{"formula": "α-cristobalite SiO2(101) with 4.9 single silanols per nm²", "case": "gain peak (mostly the bend of OH bonded to Si) in the infrared difference spectrum (after less before, reacting groups only, field normal to the surface, 20 cm-1 line width) of the step O-H* + Hf(NEtMe)4 → O-Hf(NEtMe)3* + HNEtMe, 1.6 nm² cell", "xc": "r2SCAN+rVV10", "remark": "such values missed their lab check in r2SCAN+rVV10; the product may have lower forms", "harmonic vibrational wavenumber ν̃ [cm-1]": 1209}
{"formula": "H-saturated Si(100)-2×1 (two H per dimer, one on each Si)", "case": "band of the skeletal bend at Si bonded to C, two O and Si (mixed with the skeletal bend at Si bonded to four Si; the higher in wavenumber of 2 such; one mode per cell) at the reacting site after the step Si-H* + Si(nPr)(OMe)3 → Si-Si(nPr)(OMe)2* + MeOH, slab model with a cell area of 1.2 nm²", "xc": "r2SCAN+rVV10", "remark": "the product may have lower forms", "harmonic vibrational wavenumber ν̃ [cm-1]": 422, "harmonic frequency with H replaced by D [cm-1]": 403}